Computed values

Q: What does r2SCAN give for an O atom (bonded to 4 Zn; to 5 Zn without the defect; 2.29 Å from the defect) at an O vacancy (charge +2; the missing O was bonded to 4 Zn; nearest metals Zn at 1.8 Å, Zn at 1.9 Å, Zn at 2.0 Å, Zn at 2.1 Å and Zn at 3.0 Å) in amorphous In-Zn oxide (In:Zn = 1:3) (remark: such values missed their lab check; a learned potential made the glass)?
A: The ¹⁷O quadrupolar coupling constant C_Q is -2.71 MHz and the quadrupole asymmetry parameter η is 0.71.

Task: estimate the r2SCAN-D4//ωB97X-D3(BJ) result for the product complex of the gas-phase ligand exchange Ni(tmeda)Cl2 + SiH2I2 → Ni(tmeda)ClI + SiH2ClI (triplet; tmeda: tetramethylethylenediamine) (remark: not checked against measurements).
Answer: H(298 K) − ΣH(free reactants, 298 K) -47.2 kJ mol⁻¹

Task: estimate the HSE06 result for the vacancy-zirconium pair (V<sub>O</sub>–Zr<sub>Si</sub>) in alpha-quartz SiO<sub>2</sub> (net spin moment: 0 μB for charge 0, 1 μB for charge -1) (remark: such energies were too low in their lab check).
Answer: Franck-Condon photoionization energy for electron release from charge -1 2.13 eV, classical (Franck-Condon) emission energy for radiative hole capture at charge -1 5.69 eV and vertical photoionization energy for hole emission from charge state 0 7.81 eV

Task: estimate the PBEsol result for polar orthorhombic (Pca21) ZrO<sub>2</sub> with Ce on 12.5% of the cation sites ((001) film with ε<sub>xx</sub> = ε<sub>yy</sub> = -2% in the film plane, one Zr<sub>28</sub>Ce<sub>4</sub>O<sub>64</sub> SQS supercell, all polar units switched together via the tetragonal phase) (remark: not checked against measurements).
Answer: ferroelectric switching energy barrier 21.4 meV per formula unit, reaction energy of polarization switching, E<sub>final</sub> − E<sub>initial</sub>, without dopant rearrangement 4.5 meV per formula unit and P<sub>s</sub> = ΔP/2 along the c axis 53.0 μC cm⁻²

Task: estimate the HSE06 result for the vacancy-scandium pair (V<sub>O</sub>–Sc<sub>Zr</sub>) in monoclinic ZrO<sub>2</sub> (most favourable atomic arrangement for each defect charge) (remark: the supercell may bias an open shell's anisotropy; its two charges lie on unlike sites or axes; not checked against measurements).
Answer: ε(0/-1) − E<sub>VBM</sub> at ΔV/V = -1.5% (hydrostatic) 4.516 eV, ε(0/-1) − E<sub>VBM</sub> at ΔV/V = +1.5% (hydrostatic) 4.485 eV, (0/-1) charge transition level above the VBM at -2% biaxial strain in the (001) plane 4.655 eV, (0/-1) charge transition level above the VBM at +2% biaxial strain in the (001) plane 4.385 eV, Fermi level above E<sub>V</sub> at which the stable charge state changes between 0 and -1, at -1% strain under uniaxial stress along [100] 4.537 eV and Fermi level above E<sub>V</sub> at which the stable charge state changes between 0 and -1, at +1% strain under uniaxial stress along [100] 4.463 eV

Q: What does one-shot HSE06 on r2SCAN+rVV10 orbitals and geometries give for an unsupported 6-cation-layer slab model of the brookite TiO<sub>2</sub> (001) surface (indices referred to a 9.2 × 5.4 × 5.1 Å cell, 1 × (2 N substituting for 3 O) per 50 Å² surface cell on each side) (remark: not checked against measurements; one-shot gaps come out too wide in this compound; the k-mesh can miss a band edge)?
A: The average electron affinity (EA) of the top and bottom surfaces is 3.88 eV and the computed bandgap energy (counting any surface states) is 3.51 eV.

Task: estimate the HSE06 result for an N dangling bond (backed by two Si) with S in place of the N near the interface of nitrided SiO2 on Si(110) (0.2 Å into the Si from interface 2) (remark: one site in one model; shallow levels aren't counted).
Answer: thermodynamically stable charge state across the entire band gap of Si 0.00 e

Task: estimate the PBEsol ΔSCF on r2SCAN+rVV10 geometries result for a Cl atom (bonded to W) of intact adsorbed WOCl4 on bare CoSi2(111), ending in a Si-Co-Si trilayer (coverage 0.91 per nm²) (remark: not checked against measurements; partly dissociated, with a bond stretched by over 18%; at best metastable, as a reacted form is lower; a charge-transfer final state, so the main line may lie higher).
Answer: BE(Cl 2p3/2) + Φ(adsorbate-free surface) − BE(Cl 2p3/2, Cl bonded to W in WOCl<sub>4</sub> gas) -2.66 eV